a HgTh(AsO4)2(100) slab [I-4] was studied in r²SCAN+rVV10, where its depth of the valence band maximum below the vacuum level in semilocal DFT equals 7.61 eV and its EA (semi-local DFT) equals 4.87 eV.
Within r²SCAN+rVV10, the (100) surface of defect chalcopyrite ZnGa2Se4 [I-4] is found to have a depth of the valence band maximum below the vacuum level in semilocal DFT of 6.60 eV and an EA (semi-local DFT) of 4.45 eV.
Within r²SCAN+rVV10, an AuGaO2(10-10) slab [P63/mmc] (against: TiO2) is found to have a depth of the valence band maximum below the vacuum level in semilocal DFT of 5.18 eV and an EA (semi-local DFT) of 4.92 eV.
Within r²SCAN+rVV10, a chalcopyrite copper aluminium diselenide(110) slab [I-42d] (against: water) is found to have a depth of the valence band maximum below the vacuum level in semilocal DFT of 5.34 eV and an EA (semi-local DFT) of 3.67 eV.
Within DFT (r2SCAN), a 3R-copper scandium oxide(01-12) slab is found to have a depth of the valence band maximum below the vacuum level in semilocal DFT of 4.84 eV and an EA (semi-local DFT) of 2.35 eV.
a Li3TcO5(001) slab [C2/m] was studied in r²SCAN+rVV10, where its depth of the valence band maximum below the vacuum level in semilocal DFT equals 7.55 eV and its EA (semi-local DFT) equals 5.74 eV.
a 2H-aluminium phosphide(10-10) slab (against: water) was studied in r²SCAN+rVV10, where its depth of the valence band maximum below the vacuum level in semilocal DFT equals 5.91 eV and its EA (semi-local DFT) equals 3.68 eV.
Within r²SCAN+rVV10, a ThTeI2(100) slab [C2/m] is found to have a depth of the valence band maximum below the vacuum level in semilocal DFT of 5.39 eV and an EA (semi-local DFT) of 4.14 eV.